Calculations on gaseous TaCl4(NEt2) (name: tetrachloro(diethylamido)tantalum) with binary-encounter-Bethe (BEB) theory on Hartree-Fock orbitals with an ωB97M-V threshold (remark: not checked against measurements; Hartree-Fock's electronic state may differ from DFT's) yield a total electron impact ionisation cross-section at 10 eV of 0.0494 Å², a total electron impact ionisation cross-section at 12 eV of 0.372 Å², a total electron impact ionisation cross-section at 15 eV of 2.58 Å², a total electron impact ionisation cross-section at 20 eV of 8.96 Å², a total electron impact ionisation cross-section at 30 eV of 18.1 Å² and a total electron impact ionisation cross-section at 50 eV of 25.9 Å².

Calculations on the gas-phase dissociative ionization e⁻ + Ru(CO)4(NMe3) → Ru(CO)4⁺ + NMe3 + 2 e⁻ with ωB97M-V//ωB97X-D3(BJ) (remark: not checked against measurements; far from the other functionals) yield a thermodynamic energy threshold E<sub>thr</sub> at 0 K of 8.19 eV.

With RPBE ΔSCF on r2SCAN+rVV10 geometries, we obtain for a surface Al atom (bonded to 6 Ni and 4 Al, and to I of the adsorbate; 0.1 Å below the adsorbate-free surface's top heavy atom) beside reacted HI (split into I (on Al and Ni) and H (on Ni)) on clean NiAl(110) surface (θ = 1.08 nm⁻²) (remark: its lab check passed, but had no case like this; its calibration, in a metal, may not carry over; other products may be lower) an Al 2p3/2 core-electron binding energy (CEBE) from E<sub>F</sub> on a scale anchored to one measured line of 73.02 eV.

Calculations on N substituting for O together with added F near the amorphous SiO<sub>2</sub>/amorphous InGaZnO<sub>4</sub> interface (structural model 2) (3.5 Å into the a-InGaZnO<sub>4</sub> from interface 1) with HSE06 (remark: one site in one model; includes a wider rearrangement of the stack; an unsure charge correction; not checked against measurements) yield a reaction energy of passivation with F<sub>2</sub> as the atomic reservoir, E<sub>F</sub> at midgap of amorphous InGaZnO<sub>4</sub> (negative if exothermic) of -5.88 eV and a ΔE of the reaction defect + HF → passivated defect + 1/2 H<sub>2</sub> at E<sub>F</sub> = midgap of amorphous InGaZnO<sub>4</sub> (ΔE < 0 exothermic) of -2.98 eV.

With r2SCAN on HSE06 geometries, we obtain for Mo<sub>i</sub> in m-HfO<sub>2</sub> (charge +2, spin 1, about Ci symmetry, nucleus: Mo with 6 O at 2.05 to 2.37 Å and 2 Hf at 2.56 Å, part of the defect and with the most spin) (remark: not checked against measurements; the ground state is unsure) a C<sub>Q</sub>(⁹⁵Mo) of -12.3 MHz.

With PBE0-D3(BJ), we obtain for gaseous Ir(MeCp)(cod) (cod: 1,5-cyclooctadiene) a shortest Ir-C distance from center to ligand of 2.093 Å, a maximum Ir-C bond length (center to ligand) of 2.277 Å, an intrinsic atomic orbital charge of the central Ir atom of 0.82 e and a net Bader charge on the Ir center of 0.56 e.

With PBE0-D3(BJ)/SMD//B3LYP-D4 with no outer waters, we obtain for the aqueous conversion of [LaCl(OH)(H2O)7]⁺ (capped square antiprismatic, singlet) to [LaCl(OH)(H2O)6]⁺ (dodecahedral, singlet) (balanced by liquid water) (remark: not checked against measurements) a standard Gibbs free energy change at 25 °C of -10.2 kJ/mol.

Calculations on an O atom (neighbours Ga at 1.86 Å (which has 4 O), Ga at 1.87 Å (3 O), Ga at 1.94 Å (4 O); 3.0 Å from the defect) at an O vacancy (charge +1; the missing O was bonded to 1 Ga and 2 Zn; nearest metals Ga at 1.8 Å, Zn at 2.6 Å, Zn at 2.8 Å, In at 3.0 Å and Ga at 3.7 Å) in InGaZnO<sub>4</sub> in a low-density amorphous state at 4.75 g/cm³ with LAK on r2SCAN geometries (remark: not checked against measurements; a learned potential made the glass; this form is never the stable one in HSE06) yield an isotropic ¹⁷O hyperfine constant a<sub>iso</sub> of -47.7 MHz, a smallest-magnitude ¹⁷O A-tensor principal component of -36.1 MHz, an intermediate-magnitude principal value of the ¹⁷O hyperfine tensor of -36.4 MHz and a ¹⁷O hyperfine principal value (largest in magnitude) of -70.8 MHz.

Calculations on gaseous MgCp(OiPr) with PBE0-D3(BJ) yield a shortest Mg-C bond length (center to ligand) of 2.300 Å, a maximum Mg-C distance between the central atom and its ligands of 2.305 Å, a d_Mg-O (central atom-ligand bond) of 1.770 Å, an intrinsic atomic orbital (IAO) charge of the central Mg atom of 1.76 e and a q<sub>Bader</sub>(Mg), central atom of 1.73 e.

Calculations on one aluminum atom incorporated on the titanium sublattice of Ti<sub>5</sub>Si<sub>3</sub> at 0.2 Å below the Si/Ti-terminated (0001) face with RPBE on rescaled rev-vdW-DF2 geometries (remark: the same calculation in rev-vdW-DF2 missed its lab check on pure metals) yield a substitutional energy of Al at the Ti site (μ_Al and μ_Ti from the pure solids) of 0.21 eV.

Calculations on an O atom (bonded to 3 Ga; 2.57 Å from the defect) at an O vacancy holding two H (charge 0; as two H on metals; the missing O was bonded to 4 Ga; nearest metals Ga at 1.6 Å, Ga at 2.1 Å, Ga at 2.3 Å, Ga at 2.3 Å and Ga at 3.2 Å) in amorphous In-Ga oxide (In:Ga = 1:2) with LAK on r2SCAN geometries (remark: such values missed their lab check; a learned potential made the glass) yield a ¹⁷O NMR quadrupolar coupling parameter C_Q of 5.00 MHz.

With a collision-limit estimate on ωB97M(2)//PBE0-D3(BJ), we obtain for the gas-phase reaction GeI2 → GeI + I (remark: not checked against measurements; spin-orbit coupling is treated only roughly) a log10 of the upper-bound first-order rate constant (s⁻¹) in the high-pressure limit at 200 °C of -12.6, a log10 of the upper-bound first-order rate constant (s⁻¹) in the high-pressure limit at 300 °C of -7.7 and a log10 of the upper-bound first-order rate constant (s⁻¹) in the high-pressure limit at 400 °C of -4.2.

Calculations on the band of the Si-H stretch of SiH bonded to three Si (2 modes per cell) at the reacting site before the step H* + H* → H2(g) (at the two atoms of one dimer (Si-H and Si-H)) on otherwise unpassivated Si(001)-2×1 surface (in-plane cell area of 2.4 nm²) with PBEsol (remark: not checked against measurements; rough, from few k-points) yield a per-cell infrared absorption intensity summed over x and y in the surface plane of 34 km/mol.

With r2SCAN on HSE06 geometries, we obtain for Cr<sub>Si</sub> in beta-Si<sub>3</sub>N<sub>4</sub> (charge -1, spin 3/2, about Cs symmetry, nucleus: Si with 4 N at 1.68 to 1.75 Å, 3.01 Å from the atom with the most spin) a spin density integrated over the atom's Voronoi cell of 0.007 electrons.

Calculations on the gas-phase silylation Ir(acac)(CO)2 + SiH4 → Ir(SiH3)(CO)2 + Hacac (Hacac: acetylacetone (enol), acac: acetylacetonate) with ωB97X-D3(BJ) yield an entropy of the singlet transition state for step 1 of 2 relative to the separated reactants at 298 K and 1 bar of -132.8 J/(mol K) and a vibrational zero-point term in H(TS) − H(separated reactants) for elementary step 1 of 2 along the singlet route of 3.1 kJ/mol.

Calculations on the ligand transfer F* + SiCl3(CH3) → Cl* + SiFCl2(CH3), which hands Cl to a top Al atom (originally bonded to 6 F) on alpha-AlF<sub>3</sub> (01-12), 6-fold coordinated site (surface area of 1.92 nm² per cell) with ωB97M-V//r2SCAN+rVV10 (remark: not checked against measurements) yield an adsorption energy before reaction (negative if bound) of -0.84 eV, a reaction energy at infinite separation of both reactants and products of -0.19 eV, a reaction energy from the separated reactants to the adsorbed products, before desorption of -1.47 eV and a reaction energy of the product desorption step of 1.28 eV.